crystal  symmetry  system  method  remark  result
extra O atom on CoAl(110) (Al/Co termination) at a pre-existing O coverage of 6.6 nm⁻²  -  0.91 nm² cell  RPBE//rev-vdW-DF2  the same calculation in rev-vdW-DF2 missed its lab check on clean surfaces  formation energy (against H2O(g) and H2(g)) -0.53 eV; change in adsorption energy from the clean surface (positive if weaker) -0.21 eV
clean InAs(110) surface  -  etch step *AsH2 + *AsH → *As + AsH3(g) (AsH3 forming from AsH2 and a neighbouring AsH; once the site has reacted with 3 HBr), 1.57 nm² cell  rev-vdW-DF2//r2SCAN+rVV10  not checked against measurements; the initial surface may have a lower form  reaction energy (to the separated products) 0.44 eV; reaction energy (to the adsorbed products, before desorption) 0.67 eV
baddeleyite (ZrO2)  -  Si–Sr complex (SiZr–SrZr), charge -2, atom: Si with 4 O at 1.61 to 1.69 Å, part of the defect  HSE06 ΔSCF on r2SCAN geometries  such values missed their lab check; the frozen core may make Si's shifts 10 to 20% too large  core-level Si 2p binding-energy shift (relative to Si on Zr's site at charge 0) -0.70 eV
La2Si2O7 in the amorphous state  -  one N2 molecule, at one cell's lowest site, centred 1.54 Å from the nearest atom of the undisturbed glass, closest contact N to La 2.73 Å  r2SCAN+rVV10  not checked against measurements; a learned potential made the glass; bonds of the glass change  solution energy (from the free gas, negative if bound) 0.36 eV; zero-point correction to the solution energy 0.06 eV
the gas-phase ligand exchange TaHI4 + SiH4 → TaH2I3 + SiH3I  -  -  PBE0-D3(BJ)//ωB97X-D3(BJ)  not checked against measurements  activation enthalpy at 298 K (from separated reactants, singlet path) 68.7 kJ/mol
amorphous SiO2 surface with an F coverage of 4.1 nm⁻²  -  etch step (*O)SiF3 + CF3(g) → *O• + SiF3(CF3)(g) (CF3• breaking the last Si-O back bond, from the Si side; once the site has reacted with 1 HF), at a site where one Si atom starts bonded to F at 1.56, F at 1.56, F at 1.57, O at 1.60 Å, 1.45 nm² cell  RPBE//r2SCAN+rVV10  not checked against measurements; one patch of a glass that a learned potential made; one site of one small amorphous model; the surface is metastable, as it has a lower form  adsorption energy before reaction (negative if bound) 0.32 eV; reaction energy (from the separated reactants to the separated products) 2.08 eV; reaction energy (from the separated reactants to the adsorbed products, before desorption) 2.43 eV; desorption energy of the gaseous product -0.36 eV
unsupported (100)-oriented slab of 6 cation layers from the P42/mnm body-centred tetragonal polymorph of ZnO  -  indexed on a 5.5 × 5.5 × 3.3 Å cell, 2×1 cell, with 2 H2O taken up on each face per 36 Å² cell  r2SCAN on r2SCAN+rVV10 geometries  not checked against measurements; sensitive to the arrangement of H  magnitude of the difference between its faces' vacuum levels 0.00 eV
gaseous Mg(OiPr)2⁺  -  doublet, cation of: diisopropoxomagnesium  ωB97X-D3(BJ)  -  zero-point energy 5.287 eV
GaSb (F-43m) with Ge replacing 3.12% of the Ga atoms (5.5×10²⁰ cm⁻³)  -  periodic array of neutral dopants, at the undoped r2SCAN+rVV10 lattice, no spin-orbit coupling  r²SCAN  not checked against measurements  Fermi level above the conduction band edge (undoped host with as many electrons in rigid bands) 0.544 eV; density of states at the Fermi level (undoped host with as many electrons in rigid bands) 3e+21 per eV per cm³
the reaction SiI2N(CH3)2* → SiIN(CH3)2* + I* on Si/Ti-terminated Ti5Si3(0001)  -  -  harmonic transition-state theory on RPBE//rev-vdW-DF2  the program warned about an electronic state  log10 of the forward rate constant in s⁻¹ (200 °C) 5.4; log10 of the forward rate constant in s⁻¹ (300 °C) 6.7; log10 of the forward rate constant in s⁻¹ (400 °C) 7.6; log10 of the backward rate constant in s⁻¹ (300 °C, per site at unit coverages) -4.1
ordered In0.25Al0.75P  P-43m, cubic  substitutional I impurity at the P site (IP), an ordered alloy  r²SCAN  -  Bader charge of the I atom (defect charge +2) -0.74 e; Bader charge of the I atom (defect charge 0) -0.82 e
Ru on the Cu site at the CSL interface between Al-terminated θ-CuAl2(001) and O-terminated α-quartz SiO2(0001)  -  one solute atom per 1.08 nm², matched at 3:5 surface cells, rotated by 15°, SiO2 strained by 3.5% and -0.4%  RPBE  not checked against measurements; an idealized interface, with no sites tried inside the SiO2; the partner has distorted  segregation energy from a substitutional site in bulk CuAl2 (negative if bound) (most stable site) -0.60 eV
ordered Hf0.5Zr0.5O2  Pc, monoclinic  C–Y complex (CO–YZr), polar orthorhombic phase, Hf and Zr in alternate (001) planes, charge +2, spin 1/2, on the O site with 2 Hf and 2 Zr at a mean 2.19 Å, about C1 symmetry, nucleus: Zr with 6 O at 2.06 to 2.19 Å and 1 C at 2.34 Å, 2.34 Å from the atom with the most spin  r2SCAN on HSE06 geometries  the isotropic part is numerically unsure by about 3 MHz; the isotropic part lacks core polarization; in a test radical the isotropic part was over 25% off the all-electron value  isotropic ⁹¹Zr hyperfine coupling a 0.94 MHz
Si vacancy with added H near the interface of SiO2 on the polar faces of 4H-SiC  -  0.7 Å into the 4H-SiC from interface 1, the Si face, (0001), of 4H-SiC against SiO2  r²SCAN  one site in one model; includes a wider rearrangement of the stack; a broken-symmetry spin state; the same calculation in HSE06 missed its lab check  transition level above valence band of 4H-SiC (0/-1) 1.00 eV
monoclinic HfO2  P21/c  Ti on Hf's site next to a vacancy of O, on the O site with 3 Hf neighbours at a mean 2.08 Å, net spin 0 μB at charge +2 and 1 μB at charge +1  HSE  such values missed their lab check  emission width at 0 K (electron capture at charge +2) 0.57 eV
single C adatom on one-layer WS2  -  -  transition-state theory on PBEsol with r2SCAN+rVV10's prefactor  the same calculation in r2SCAN+rVV10 missed its lab check on barriers; assumes that the spin changes freely along the path  rate per path of hopping in the easiest direction (25 °C) 1.1e+07 s⁻¹; rate per path of hopping in the easiest direction (100 °C) 1.3e+08 s⁻¹; rate per path of hopping in the easiest direction (250 °C) 2.2e+09 s⁻¹; rate per path of hopping in the easiest direction (400 °C) 1.1e+10 s⁻¹